DFT results

crystal & symmetry & functional & result \\
\hline
Tm$_2$Ba$_3$O$_6$ & R3, rhombohedral & r²SCAN & density 7.07 g/cm³ \\
GeSiH$_2$Cl$_6$ & P3, trigonal & r2SCAN+rVV10 & net magnetic moment μ 0.00 μB/atom \\
MgCaP$_2$S$_6$ & R3, rhombohedral & r²SCAN & cell volume per atom 23.5 Å3/atom \\
TlRhSn2S6 & C2/m & r2SCAN+rVV10, harmonic & lowest Γ-point optical phonon frequency (r2SCAN, negative if imaginary) 37 1/cm; highest optical phonon frequency at the Gamma point calculated with r2SCAN without LO/TO splitting 333 1/cm; r2SCAN minimum phonon frequency ω$_{min}$ over cell-doubling modes (< 0 if imaginary) 24 1/cm; softest unstable phonon frequency calculated with the r2SCAN functional (negative, or 0 if there is none) 0 1/cm; maximum phonon wavenumber at the r2SCAN level 343 1/cm; avg. phonon freq. (DFT, r2SCAN) 209 1/cm \\